First-principles data

Q: What does PBEsol give for Ta4Co7Ag (R-3m) (ε_[1-100] = -3%, uniaxial)?
A: The net magnetization is 0.01 Bohr magnetons per atom.